With DFT (LDA), we obtain for perovskite KTaO3 with 2 Ta replaced by Nb in a supercell of 8 formula units (one quasi-random cell, stress-free, space group P4mm, pseudocubic axes a ≤ b ≤ c, single domain at 0 K and fixed strain) (remark: the same calculation in r2SCAN+rVV10 missed its lab check; a very soft mode makes the permittivity uncertain along one axis; functionals disagree over twofold along one direction; functionals disagree on how polar it is; the cell is polar, so this may be a frozen ferroelectric's response; the soft mode is very sensitive to the pseudopotentials) a mean static permittivity of 510, a static permittivity along a of 700, a static permittivity along b of 700 and a static permittivity along c of 144.
Calculations on HCOOH* → HCO* + OH* over Rh(111) precovered with acetylacetonate at 1.9 nm⁻² (1.57 nm² cell, acac: acetylacetonate) with rev-vdW-DF2 yield a C-O distance in the transition state (breaking bond) of 1.96 Å, a magnitude of the transition state's imaginary frequency (rigid slab) of 282 cm-1, a net Bader charge on the adsorbate in the transition state of -0.55 e and a zero-point correction to the forward barrier of -0.06 eV.
With binary-encounter-Bethe (BEB) theory on G0W0 levels//ωB97X-D3(BJ), we obtain for gaseous SiCl3(NEtMe) (name: trichloro(ethylmethylamino)silane) (remark: this method missed its lab check) a peak total electron-impact ionization cross section of 23.7 Å².
With HSE06 on r2SCAN geometries, we obtain for the recoil ejection of HfCl from the surface of initially bare amorphous HfO2, then modified (added HCl: 0.8 per nm²) (kick along the outward normal to the group HfCl as a whole, which has 5 Hf-O bonds to the surface and whose Hf lies 2.21 Å below the highest atom, 1.19 nm² cell at 0 K) (remark: not checked against measurements; a learned potential made the glass) a frozen-atom removal energy (to take neutral HfCl far away with every atom frozen) of 19.62 eV.